DFT results

crystal & space group & theory & remark & heat of formation [eV per atom] \\
\hline
tetragonal MnPtAu$_{2}$ & #123 & r²SCAN & not the ground state & -0.34 \\